Simulation summary

cyclo[C(CH2)CHCHCHCH]* + * → cyclo[C(CH)CHCHCHCH]* + H* over Ir(100); harmonic transition-state theory on optB88-vdW//rev-vdW-DF2 (remark: the same calculation in rev-vdW-DF2 missed its lab check on barriers); log10 of the forward rate constant in s⁻¹ (200 °C): 4.8; log10 of the forward rate constant in s⁻¹ (300 °C): 6.2; log10 of the forward rate constant in s⁻¹ (400 °C): 7.2; log10 of the backward rate constant in s⁻¹ (300 °C, per site at unit coverages): 7.0; log10 of the reaction probability per collision from the gas (300 °C): 0.0
reaction Ru(EtCp)(dmpd)* → Ru(EtCp)* + dmpd* on Ru(10-15) precovered with 1.2 dmpd per nm², 1.69 nm² cell, dmpd: 2,4-dimethylpentadienyl; harmonic transition-state theory on RPBE//rev-vdW-DF2 (remark: may be too fast, as any rise to the separated fragments isn't counted; the reactant is unbound in this method, so this means little); log10 of the forward rate constant in s⁻¹ (200 °C): 10.9; log10 of the forward rate constant in s⁻¹ (300 °C): 11.3; log10 of the forward rate constant in s⁻¹ (400 °C): 11.6
AlH(CH3)2* → AlH(CH3)* + CH3* on the (110) face of CoAl, Al/Co-terminated, with 6.6 CO nm⁻² preadsorbed, slab cell with a surface area of 0.91 nm²; harmonic transition-state theory on r²SCAN+rVV10//rev-vdW-DF2 (remark: the same calculation in rev-vdW-DF2 missed its lab check on clean surfaces' barriers; the energy of spin polarization is rev-vdW-DF2's; the layer rearranges into a higher form than its reference, and a lower one may exist; the slab's lower magnetic state isn't used); log10 of the forward rate constant in s⁻¹ (200 °C): 3.3; log10 of the forward rate constant in s⁻¹ (300 °C): 4.8; log10 of the forward rate constant in s⁻¹ (400 °C): 5.8; log10 of the backward rate constant in s⁻¹ (300 °C, per site at unit coverages): -0.3; log10 of the reaction probability per collision from the gas (300 °C, if the layer doesn't block it): 0.0
Ta(NH2)(HI)I4* → Ta(NH2)I4* + HI* on the N-terminated ε-TaN(10-11) surface; harmonic transition-state theory on rev-vdW-DF2 (remark: this method missed its lab check on barriers; further bonds break past the saddle); log10 of the forward rate constant in s⁻¹ (200 °C): 10.1; log10 of the forward rate constant in s⁻¹ (300 °C): 10.6; log10 of the forward rate constant in s⁻¹ (400 °C): 10.9; log10 of the backward rate constant in s⁻¹ (300 °C, per site at unit coverages): -19.7
transformation of surface-bound Mo(NH3)Br into surface-bound Mo(HBr)(NH2) on the Mo/N-terminated (001) facet of β-phase Mo2N; harmonic transition-state theory on r²SCAN+rVV10//rev-vdW-DF2 (remark: the same calculation in rev-vdW-DF2 missed its lab check on barriers; the path's real top is probably higher; only an estimate, as no saddle converged); log10 of the forward rate constant in s⁻¹ (200 °C): -13.7; log10 of the forward rate constant in s⁻¹ (300 °C): -8.9; log10 of the forward rate constant in s⁻¹ (400 °C): -5.5; log10 of the backward rate constant in s⁻¹ (300 °C): 6.3
adsorbed CHNH splitting into adsorbed CH and NH on the η2-CuAl(001) slab (Al/Cu-terminated, axes b < c < a); harmonic transition-state theory on RPBE//rev-vdW-DF2; log10 of the forward rate constant in s⁻¹ (200 °C): -4.2; log10 of the forward rate constant in s⁻¹ (300 °C): -1.1; log10 of the forward rate constant in s⁻¹ (400 °C): 1.1; log10 of the backward rate constant in s⁻¹ (300 °C, per site at unit coverages): -0.1
the reaction NiCp(NO)* → Ni(cyclo[CCHCHCHCH])(NO)* + H* on Al/Ni-terminated NiAl(110) precovered with 3.0 (Cp) per nm², 1.64 nm² cell; harmonic transition-state theory on RPBE//rev-vdW-DF2 (remark: may be too fast, as any rise to the separated fragments isn't counted; the reactant is unbound in this method, so this means little); log10 of the forward rate constant in s⁻¹ (200 °C): -6.8; log10 of the forward rate constant in s⁻¹ (300 °C): -3.4; log10 of the forward rate constant in s⁻¹ (400 °C): -0.9
the reaction SiHCl3* → SiCl3* + H* on Si-terminated NbSi2(10-12) precovered with 13.7 Si per nm², 1.53 nm² cell; harmonic transition-state theory on r²SCAN+rVV10//rev-vdW-DF2 (remark: the same calculation in rev-vdW-DF2 missed its lab check on clean surfaces' barriers; the layer has a lower arrangement that the search missed; the surface itself rearranges; may be too fast, as any rise to the separated fragments isn't counted); log10 of the forward rate constant in s⁻¹ (200 °C): 5.3; log10 of the forward rate constant in s⁻¹ (300 °C): 6.5; log10 of the forward rate constant in s⁻¹ (400 °C): 7.4; log10 of the reaction probability per collision from the gas (300 °C): -5.6
HCOOH* → HCOO* + H* on Mo(110) already carrying 1.7 × 10¹⁴ C6H6/cm², slab cell with a surface area of 1.75 nm²; harmonic transition-state theory on RPBE//rev-vdW-DF2; log10 of the forward rate constant in s⁻¹ (200 °C): 9.0; log10 of the forward rate constant in s⁻¹ (300 °C): 9.7; log10 of the forward rate constant in s⁻¹ (400 °C): 10.2; log10 of the backward rate constant in s⁻¹ (300 °C, per site at unit coverages): 0.5
CH3CHCHNCH3(ads) → CH3CCHNCH3(ads) + H(ads) on Al/Cu-terminated θ-CuAl2(101); harmonic transition-state theory on rev-vdW-DF2 (remark: this method missed its lab check on barriers); log10 of the forward rate constant in s⁻¹ (200 °C): 4.3; log10 of the forward rate constant in s⁻¹ (300 °C): 5.8; log10 of the forward rate constant in s⁻¹ (400 °C): 6.8
HfSi(210) surface step from HfF2* + H* to HfF* + HF* (reaction on the Si-terminated slab, bulk cell b < c < a); harmonic transition-state theory on rev-vdW-DF2 (remark: this method missed its lab check on barriers); log10 of the forward rate constant in s⁻¹ (200 °C, per site at unit coverages): -12.9; log10 of the forward rate constant in s⁻¹ (300 °C, per site at unit coverages): -8.1; log10 of the forward rate constant in s⁻¹ (400 °C, per site at unit coverages): -4.8; log10 of the backward rate constant in s⁻¹ (300 °C, per site at unit coverages): 11.1
SiH2I2* → SiH2I* + I* on Mo3Si(110), Si-terminated, 3.0 CO nm⁻² precoverage, slab cell with a surface area of 1.35 nm²; harmonic transition-state theory on r²SCAN+rVV10//rev-vdW-DF2 (remark: the same calculation in rev-vdW-DF2 missed its lab check on clean surfaces' barriers; it may split as it lands); log10 of the forward rate constant in s⁻¹ (200 °C): 11.1; log10 of the forward rate constant in s⁻¹ (300 °C): 11.4; log10 of the forward rate constant in s⁻¹ (400 °C): 11.6
the reaction N2H4* → 2 NH2* on Rh(211) precovered with 1.7 (Cp) per nm², 1.78 nm² cell; harmonic transition-state theory on RPBE//rev-vdW-DF2 (remark: the search may have missed a lower arrangement of the layer); log10 of the forward rate constant in s⁻¹ (200 °C): 11.3; log10 of the forward rate constant in s⁻¹ (300 °C): 11.7; log10 of the forward rate constant in s⁻¹ (400 °C): 12.0; log10 of the backward rate constant in s⁻¹ (300 °C, per site at unit coverages): -9.1
dissociation of adsorbed Al(CH3)F2 into adsorbed AlF2 and CH3 on the Al-terminated (110) surface of D0₂₃ ZrAl3; harmonic transition-state theory on r²SCAN+rVV10//rev-vdW-DF2 (remark: the same calculation in rev-vdW-DF2 missed its lab check on barriers); log10 of the forward rate constant in s⁻¹ (200 °C): 7.5; log10 of the forward rate constant in s⁻¹ (300 °C): 8.7; log10 of the forward rate constant in s⁻¹ (400 °C): 9.6; log10 of the backward rate constant in s⁻¹ (300 °C, per site at unit coverages): 13.1; log10 of the reaction probability per collision from the gas (300 °C): 0.0
reaction Hf(N(CH3)2)4(NH)* + H* → Hf(N(CH3)2)3(NH)* + HN(CH3)2* on Hf/N-terminated HfN(100); harmonic transition-state theory on RPBE//rev-vdW-DF2 (remark: a much lower path may exist); log10 of the forward rate constant in s⁻¹ (200 °C, per site at unit coverages): -8.4; log10 of the forward rate constant in s⁻¹ (300 °C, per site at unit coverages): -4.6; log10 of the forward rate constant in s⁻¹ (400 °C, per site at unit coverages): -2.0; log10 of the backward rate constant in s⁻¹ (300 °C, per site at unit coverages): -6.6
the reaction Mo(N(CH3)2)2* → Mo(CH3NCH2)(N(CH3)2)* + H* on Si-terminated Mo5Si3(110); harmonic transition-state theory on r²SCAN+rVV10//rev-vdW-DF2 (remark: the same calculation in rev-vdW-DF2 missed its lab check on barriers); log10 of the forward rate constant in s⁻¹ (200 °C): 7.2; log10 of the forward rate constant in s⁻¹ (300 °C): 8.2; log10 of the forward rate constant in s⁻¹ (400 °C): 8.9; log10 of the backward rate constant in s⁻¹ (300 °C, per site at unit coverages): 3.1